Calculated properties

With ωB97M-V/SMD//B3LYP-D4, we obtain for the first transition state in the aqueous cleavage of the In-O bond of In(OH)2(H2O)-OSi(OH)3 (a cluster model of a silicate of In) by F⁻ (3 further explicit waters, etchant at 1 mol/L, a path on which the metal first binds the new group; at this point: In-F forms) an In–O(leaving group) Wiberg bond index of 0.41.
Calculations on the intermediate (INT) along the aqueous-phase pathway for In–O bond breaking by the H<sub>2</sub>PO<sub>4</sub>⁻ anion in the In(OH)<sub>2</sub>(H<sub>2</sub>O)-OIn(OH)<sub>2</sub>(H<sub>2</sub>O) cluster model of In<sub>2</sub>O<sub>3</sub> (3 further explicit waters, etchant at 1 mol/L, a path on which the metal first binds the new group; at this point: with the bond whole and a new group other than water on the metal) with ωB97M-V/SMD//B3LYP-D4 yield an In–O(leaving group) Wiberg bond index of 0.36, an IAO charge on the central In atom of 1.56 e and an IAO charge on the leaving O of -0.91 e.
Calculations on the second transition state in the aqueous cleavage of the In-O bond of In(OH)2(H2O)-OZn(OH)(H2O)2 (a cluster model of an oxide of In, Ga, Zn or Sn, such as IGZO or ITO) by HCl (3 further explicit waters, etchant at 1 mol/L, its parts already together, a path on which the metal first binds the new group; at this point: In-O breaks) with ωB97M-V/SMD//B3LYP-D4 yield an In–O(leaving group) Wiberg bond index of 0.09, an IAO charge on the central In atom of 1.42 e and an IAO charge on the leaving O of -1.05 e.